DFT results

When Fe2PtNi4 [Imm2] is calculated with PET-OMat-S (machine-learned potential), the lowest zone-center optical phonon frequency (negative if imaginary) is 69.25 1/cm.
When C7H9NO6S [P-1, No. 2] is calculated with r2SCAN+D3(BJ), the lowest zone-center optical phonon frequency (negative if imaginary) is 52.46 1/cm.
We ran PET-OMAD-S (machine-learned potential) on BeHgSnSe4 [I-4, No. 82] and found that its lowest zone-center optical phonon frequency (negative if imaginary) is 48.90 1/cm.
We ran PET-OMAD-S (machine-learned potential) on Lu3CP [Cmcm, No. 63] and found that its lowest zone-center optical phonon frequency (negative if imaginary) is 74.75 1/cm.
We ran SevenNet-0 (machine-learned potential) on BaSrSn2Cl12 [R-3m, No. 166] and found that its lowest zone-center optical phonon frequency (negative if imaginary) is -26.65 1/cm.
When zirconium dodecaboride (ZrB12) [Fm-3m, No. 225] is calculated with DFT-PBEsol, the lowest zone-center optical phonon frequency (negative if imaginary) is 184.4 1/cm.
When TiCu3Al2 [P6_3/mmc, No. 194] is calculated with SevenNet-0 (machine-learned potential), the lowest zone-center optical phonon frequency (negative if imaginary) is 33.60 1/cm.
We ran MACE-MPA-0 (machine-learned potential) on Ni3Ge4 [C2/m, No. 12] and found that its lowest zone-center optical phonon frequency (negative if imaginary) is 101.2 1/cm.
We ran optB88-vdW on COTe [R3m, No. 160] and found that its lowest zone-center optical phonon frequency (negative if imaginary) is 77.99 1/cm.
We ran rVV10 on C4H4N8 [P2_1/c, No. 14] (under an applied pressure of 6 GPa) and found that its lowest zone-center optical phonon frequency (negative if imaginary) is 55.13 1/cm.
We ran SevenNet-l3i5 (machine-learned potential) on copper silicofluoride (CuSiF6) [P-1, No. 2] and found that its lowest zone-center optical phonon frequency (negative if imaginary) is 109.7 1/cm.
We ran DFT-PBEsol on magnesium orthogermanate (Mg2GeO4) [I4/mmm, No. 139] and found that its lowest zone-center optical phonon frequency (negative if imaginary) is -211.1 1/cm, its orientationally averaged electronic relative permittivity ε_r,∞ is 3.594, its strong-absorption onset (α = 10 μm⁻¹) is 4.652 eV, its reflectivity at 589 nm is 10.60 %, its real part of the complex refractive index at 589 nm is 1.965 and its extinction coefficient at 589 nm is 0.000. When Mg2GeO4 (spinel, Fd-3m) is measured, the refractive index is 1.768 (at 589 nm).